{"compound": "LiLa2FeO6", "space_group": "R-3", "method": "HSE06 hybrid DFT", "remark": "not the ground state", "magnetic moment per atom [μB per atom]": 0.30}
{"compound": "NaCl-type NpS", "system": "+0.8% (001) biaxial strain", "method": "GGA-PBEsol", "magnetic moment per atom [μB per atom]": 1.90}